GGA-PBE predicts that the (11-20) surface of LiCrSSe (R3m) (7.2 Å film) has an ionisation energy of 4.61 eV.

MS2 predicts that a neutral Si vacancy (next to 3 C) in CSi3 (R3m) (28-atom cell, Si-rich) (remark: doubtful: it includes the strain energy of another functional's geometry) has a formation energy E_f of -1.87 eV.

GGA-PBE gives CdHgSTe (P3m1) a calculated energy band gap of 0.00 eV.

GGA-PBEsol predicts that monoclinic TaBi2SbO8 (Cm) has a unit-cell edge length a of 14.98 Å, a b lattice parameter of 3.940 Å, a lattice parameter c of 5.538 Å, a mass density of 8.626 g/cm^3, a mean NN distance of 2.019 Å and a lattice angle β of the conventional cell of 90.41 deg.

GGA-PBEsol gives a free-standing 2D crystal of Cr2VSeSTe4 (remark: doubtful) a WF of 4.92 eV.

HSE06@PBE predicts that the (010) surface of LiSbSe2 (Cm) (5.6 Å film) has a calculated lowest direct band-gap energy E_dir of 0.536 eV.

GGA-PBE predicts that the gray arsenic (11-20) surface (R-3m) (t_film = 5.7 Å) has a surface energy γ of 0.54 J m⁻².

HSE gives rhombohedral ordered Ga0.25Al0.75P0.75As0.25 (R3m) a calculated lowest direct band-gap energy E_dir of 2.715 eV.

GGA-PBE predicts that the black orthorhombic cesium lead iodide (010) surface (t_film = 4.9 Å) has a mean NN distance of 3.191 Å, a geometric slab thickness excluding atomic radii of 5.324 Å and a minimum interatomic distance of 2.987 Å.

GGA-PBE gives the Si_C defect in rhombohedral Hf5C2N3 (R-3m) (16.7% Si doping) a unit-cell edge length a of 3.283 Å, a lattice parameter c of 40.04 Å, an average nearest-neighbor distance at the 6-coordinate dopant site of 2.476 Å and a lattice volume change on a per-atom basis of 3.492 %.

GGA-PBE predicts that the neutral Ba_i defect in rock salt barium sulfide (simulation box of 32 atoms) (remark: doubtful: the moment doesn't fit the electron count, so bands are partly filled on this k-mesh) has a net spin magnetic moment per cell of 0.752 μ_B and a maximum spin magnetic moment on a single atom of 0.028 μ_B.

GGA-PBE predicts that a free-standing 2D crystal of BiSb3S2Te4 has a conduction band minimum below the vacuum level of 4.44 eV.